GaGe2Si4As in #82, temperature: 300 by r²SCAN -> phonon thermal conductivity along the c axis at room temperature from r2SCAN Boltzmann transport calculations 76.87 W/mK
Li2Ru6Ag5Ge2Si3 in #123 by r²SCAN -> crystal density 9.14 g/cm3, E_hull (compound itself excluded from the hull) 99 meV per atom, E_coh per atom 4.54 eV atom⁻¹, DOS at EF 0.37 per eV per atom